## hydroxylated monoclinic HfO2(-111), with 2.3 terminal OH and 2.3 bridging OH per nm², Hf atom (in C10H10ClHf; bonded to 10 C and Cl, and to O of the surface) of the adsorbed product of the step O-H* + HfCp2Cl2 → O-Hf(C5H5)2Cl* + HCl, coverage 0.76 per nm²
r2SCAN ΔSCF on r2SCAN+rVV10 geometries results
remark: not checked against measurements; the product may have lower forms; less sure for a transition metal in a compound
core-level Hf 4f7/2 binding-energy shift (relative to Hf bonded to 2 Cl and 10 C in gaseous HfCp2Cl2): -0.78 eV
initial-state part of the Hf 4f7/2 shift (relative to Hf bonded to 2 Cl and 10 C in gaseous HfCp2Cl2): 0.08 eV
final-state (screening) part of the Hf 4f7/2 shift (relative to Hf bonded to 2 Cl and 10 C in gaseous HfCp2Cl2): -0.86 eV

## pristine (101) facet of anatase TiO₂, C atom (in C2H6N; bonded to 3 H and N; one of 2 alike) of the adsorbed product of the step Hf(NMe2)4 → Hf(NMe2)3* + NMe2*, 0.86 nm⁻² coverage
PBEsol ΔSCF on r2SCAN+rVV10 geometries results
remark: its lab check passed, but had no case like this; the product may have lower forms
binding energy Eb of the carbon 1s level with respect to the vacuum level of the surface without adsorbates (calibrated to one measured line): 290.49 eV

## amorphous SiO2 with 4.1 OH per nm², reaction [C2H3O2]* + Mo(C6H6)2 → [C2H3O2]Mo(C6H6)* + C6H6 at a full inhibitor layer of acetic acid (bound by AcOH + OH* → C2H3O2* + H2O; 3.4 per nm²), 1.45 nm² cell, gas at 10 Pa
transition-state theory on optB88-vdW//r2SCAN+rVV10 results
remark: not checked against measurements; a structure isn't fully relaxed; from a constrained structure, not a true saddle; one patch of a glass that a learned potential made; the slab has a lower form; with estimated vibrations
log10 of the site-normalized net reaction rate in s⁻¹ at 150 °C, with competing channels neglected: -12.1
log10 of the site-normalized net reaction rate in s⁻¹ at 250 °C, with competing channels neglected: -9.9
log10 of the site-normalized net reaction rate in s⁻¹ at 350 °C, with competing channels neglected: -8.4

## AlSb (aluminum antimonide), Mo interstitial defect (Moᵢ)
r2SCAN+rVV10 with HSE06 band edges results
remark: a lower state may be missing
ZPL position for electron capture by a center of charge +1: 1.18 eV
reorganisation energy λ for electron capture by a centre of charge +1: 0.13 eV
average phonon energy for electron capture in charge state +1: 31 meV
Huang–Rhys factor (lower bound) for electron capture in the +1 charge state: 4.1
classical CC-diagram barrier to nonradiative electron trapping by a defect of charge +1: 2.16 eV
emission FWHM at room temperature for electron capture in charge state +1: 0.20 eV